Computed values

Compound	Symmetry	System	observed	Theory	Remark	Result
β-SnS	Cmcm	+1.6% uniaxial strain along [010]	unstrained SnS (orthorhombic): refractive index 3.6 (single crystal, infrared, extrapolated to zero wavelength, excluding lattice and free-carrier parts, infrared reflection)	hybrid DFT (HSE06)	-	absorption edge at α = 10 μm⁻¹ 1.803 eV; spectral reflectance at 589 nm 46.00 %; 589 nm refractive index 4.955; extinction coefficient at 589 nm 1.115; 193 nm refractive index 1.420; extinction coefficient at 193 nm 2.040
AgPbSeF	P4/nmm	-	-	DFT-PBEsol	doubtful: two programs disagree under PBEsol	effective mass of electrons 0.71 m_0